According to r2SCAN+U, a (010)-oriented MnNbO₄ surface [C2/m] (outermost layer MnNbO₄, subsurface MnNbO₄, from the bulk band edges) has a valence band maximum below the vacuum level of 5.83 eV.
At the HSE level, a (100)-oriented schafarzikite-type MnSb₂O₄ surface (outermost layer SbO₂, subsurface Sb, from the bulk band edges) shows a valence band maximum below the vacuum level of 6.47 eV.
At the HSE level, the (100) surface of Ba3GeO5 [I4/mcm] (ending in Ba over 2 O, from the bulk band edges) shows a valence band maximum below the vacuum level of 4.10 eV.
According to HSE, a (001)-oriented Co₂(TeO₃)F₂ surface [Pnma] (outermost layer Te, subsurface 2 O (out of O₂F₂), 2 F (out of O₂F₂), O and 2 Co, from the bulk band edges) has a valence band maximum below the vacuum level of 6.62 eV.
According to r2SCAN+rVV10, the (100) surface of AgCrP2S6 [P2/c] (ending in S over 2 S, from the bulk band edges) has a valence band maximum below the vacuum level of 6.15 eV.
At the r2SCAN+rVV10 level, a (101̄)-oriented C₁₆H₆O₈Zn₂ surface [C2/c] (outermost layer O, subsurface CO and H, from the bulk band edges) shows a valence band maximum below the vacuum level of 8.32 eV.
At the HSE level, the (100) surface of SeO2 [P42/mbc] (ending in O over SeO2, from the bulk band edges) shows a valence band maximum below the vacuum level of 9.24 eV.
At the r²SCAN level, a (011)-oriented Na₄SnO₄ surface [P1̄] (outermost layer Na, subsurface NaO, from the bulk band edges) shows a valence band maximum below the vacuum level of 4.82 eV.
According to HSE, the (0001) surface of BiSiTe3 [R-3] (ending in 3 Te over Si, from the bulk band edges) has a valence band maximum below the vacuum level of 5.17 eV.
According to r²SCAN, a (100)-oriented BaSm₂PtO₅ surface [P4/mbm] (outermost layer Sm, subsurface 2 O, from the bulk band edges) (remark: The ionisation energy lies outside the usual range, so it may be wrong; 4f levels left out) has a valence band maximum below the vacuum level of 1.51 eV.
According to HSE, the (110) surface of Ca2Ta2O7 [Cmc21] (ending in CaO over O, from the bulk band edges) has a valence band maximum below the vacuum level of 6.91 eV.
At the r2SCAN+rVV10 level, a (001)-oriented RbLiBr₂ surface [Cmcm] (outermost layer a half layer of RbLiBr, subsurface Br, from the bulk band edges) shows a valence band maximum below the vacuum level of 5.88 eV.
According to HSE, a (001)-oriented NiScON surface [P4/mmm] (outermost layer ScN, subsurface NiO, from the bulk band edges) has a valence band maximum below the vacuum level of 4.19 eV.
At the HSE level, a (010)-oriented Ru₂Ge₃ surface [Pbcn] (outermost layer 2 Ge, subsurface 2 Ru, from the bulk band edges) shows a valence band maximum below the vacuum level of 4.08 eV.
At the r2SCAN+rVV10 level, a (101)-oriented Mg₂CdSe₃ surface [Cc] (outermost layer Mg₂CdSe₃, subsurface Mg₂CdSe₃, from the bulk band edges) shows a valence band maximum below the vacuum level of 6.40 eV.
According to r2SCAN+rVV10, the (001) surface of SeS [Fddd] (ending in Se over 2 S, from the bulk band edges) has a valence band maximum below the vacuum level of 5.09 eV.
According to r2SCAN+rVV10, a (010)-oriented C₁₆H₁₂CdN₁₀S₂ surface [P1̄] (outermost layer H, subsurface H and C, from the bulk band edges) has a valence band maximum below the vacuum level of 5.44 eV.
According to r2SCAN+rVV10, the (10-12) surface of SrCd2Sb2 [P-3m1] (ending in half a plane of Sr over Cd, from the bulk band edges) has a valence band maximum below the vacuum level of 3.43 eV.
According to r2SCAN+rVV10, a (001)-oriented RbNaS surface [P4/nmm] (outermost layer Rb, subsurface S, from the bulk band edges) has a valence band maximum below the vacuum level of 3.04 eV.
At the HSE level, a (001)-oriented Zn₂SiO₄ phase II surface (outermost layer 2 O, subsurface a half layer of Zn and Si, from the bulk band edges) shows a valence band maximum below the vacuum level of 8.53 eV.
According to r2SCAN+rVV10, a (100)-oriented orthorhombic SiS₂ surface (outermost layer S, subsurface Si, from the bulk band edges) has a valence band maximum below the vacuum level of 6.43 eV.
At the HSE level, a (101̄)-oriented AgSbSO₂F₆ surface [P2₁/c] (outermost layer 4 F, subsurface F, from the bulk band edges) shows a valence band maximum below the vacuum level of 8.63 eV.
At the r²SCAN level, the (310) surface of Bi12SnO20 [I23] (ending in Bi (out of Bi2O4) over half a plane of O, O, 2 O, half a plane of O, BiO4 (out of Bi2O4) and Bi2O, from the bulk band edges) shows a valence band maximum below the vacuum level of 5.34 eV.
According to HSE, a (010)-oriented C₄H₆Mn₂O₆ surface [P2₁/c] (outermost layer H₂O, subsurface O, from the bulk band edges) has a valence band maximum below the vacuum level of 5.55 eV.